collision-limit rate theory on PBE0-D3(BJ)//ωB97X-D3(BJ) predicts that the gas-phase ligand exchange TiH3I + BH3 → TiH4 + BH2I (remark: not checked against measurements; no saddle was found, and the real rate may be far lower; the pair may be trapped as a complex) has a log10 of an upper bound on the rate constant in cm³ molecule⁻¹ s⁻¹ (100 °C, high-pressure limit) of -26.5, a log10 of an upper bound on the rate constant in cm³ molecule⁻¹ s⁻¹ (200 °C, high-pressure limit) of -22.9, a log10 of an upper bound on the rate constant in cm³ molecule⁻¹ s⁻¹ (300 °C, high-pressure limit) of -20.5 and a log10 of an upper bound on the rate constant in cm³ molecule⁻¹ s⁻¹ (400 °C, high-pressure limit) of -18.9.

collision-limit rate theory on r2SCAN-D4//ωB97X-D3(BJ) predicts that the gas-phase reaction Sc(OH)2Cl + H2O → Sc(OH)3 + HCl (remark: the same calculation in ωB97M-V missed its lab check on rates; no saddle was found, and the real rate may be far lower; a structure keeps a stray imaginary mode) has a log10 of an upper bound on the rate constant in cm³ molecule⁻¹ s⁻¹ (100 °C, high-pressure limit) of -16.8, a log10 of an upper bound on the rate constant in cm³ molecule⁻¹ s⁻¹ (200 °C, high-pressure limit) of -15.2, a log10 of an upper bound on the rate constant in cm³ molecule⁻¹ s⁻¹ (300 °C, high-pressure limit) of -14.1 and a log10 of an upper bound on the rate constant in cm³ molecule⁻¹ s⁻¹ (400 °C, high-pressure limit) of -13.4.

collision-limit rate theory on PBE0-D3(BJ)//ωB97X-D3(BJ) gives the bimolecular gas-phase exchange WBr5 + Al(CH3)2Cl → WBr4Cl + Al(CH3)2Br (remark: not checked against measurements; no saddle was found, and the real rate may be far lower; strong spin-orbit coupling is left out) a log10 of an upper bound on the rate constant in cm³ molecule⁻¹ s⁻¹ (100 °C, high-pressure limit) of -10.0, a log10 of an upper bound on the rate constant in cm³ molecule⁻¹ s⁻¹ (200 °C, high-pressure limit) of -9.9, a log10 of an upper bound on the rate constant in cm³ molecule⁻¹ s⁻¹ (300 °C, high-pressure limit) of -9.9 and a log10 of an upper bound on the rate constant in cm³ molecule⁻¹ s⁻¹ (400 °C, high-pressure limit) of -9.8.

collision theory for hard spheres 5 Å across gives the gas-phase abstraction Ti(CH3)2Cp2 + OH → Ti(CH2)(CH3)Cp2 + H2O (remark: not checked against measurements; no saddle was found, and the real rate may be far lower) a log10 of an upper bound on the rate constant in cm³ molecule⁻¹ s⁻¹ (100 °C, high-pressure limit) of -9.3, a log10 of an upper bound on the rate constant in cm³ molecule⁻¹ s⁻¹ (200 °C, high-pressure limit) of -9.2, a log10 of an upper bound on the rate constant in cm³ molecule⁻¹ s⁻¹ (300 °C, high-pressure limit) of -9.2 and a log10 of an upper bound on the rate constant in cm³ molecule⁻¹ s⁻¹ (400 °C, high-pressure limit) of -9.1.

collision theory for hard spheres 5 Å across predicts that the gas-phase oxidative addition of HBr to Ru(CO)4 to form RuHBr(CO)4 (remark: not checked against measurements; no saddle was found, and the real rate may be far lower; may be far slower at low pressure) has a log10 of an upper bound on the rate constant in cm³ molecule⁻¹ s⁻¹ (100 °C, high-pressure limit) of -9.5, a log10 of an upper bound on the rate constant in cm³ molecule⁻¹ s⁻¹ (200 °C, high-pressure limit) of -9.5, a log10 of an upper bound on the rate constant in cm³ molecule⁻¹ s⁻¹ (300 °C, high-pressure limit) of -9.4 and a log10 of an upper bound on the rate constant in cm³ molecule⁻¹ s⁻¹ (400 °C, high-pressure limit) of -9.4.

collision-limit rate theory on ωB97M-V//ωB97X-D3(BJ) gives the gas-phase reaction of Co(acac)2 with CH3OH giving Co(CH3O)(acac) and acetylacetone (enol form) (Hacac: acetylacetone (enol), acac: acetylacetonate) (remark: this method missed its lab check on rates; no saddle was found, and the real rate may be far lower) a log10 of an upper bound on the rate constant in cm³ molecule⁻¹ s⁻¹ (100 °C, high-pressure limit) of -24.4, a log10 of an upper bound on the rate constant in cm³ molecule⁻¹ s⁻¹ (200 °C, high-pressure limit) of -20.7, a log10 of an upper bound on the rate constant in cm³ molecule⁻¹ s⁻¹ (300 °C, high-pressure limit) of -18.3 and a log10 of an upper bound on the rate constant in cm³ molecule⁻¹ s⁻¹ (400 °C, high-pressure limit) of -16.7.